{"compound": "GeAsSe", "space_group": "Pnna, orthorhombic", "system": "Fe_i", "method": "DD-RSH-CAM", "remark": "this charge state isn't settled", "closest iron–selenium distance, charge state +2 [Å]": 2.53, "closest iron–arsenic distance, charge state 0 [Å]": 2.56}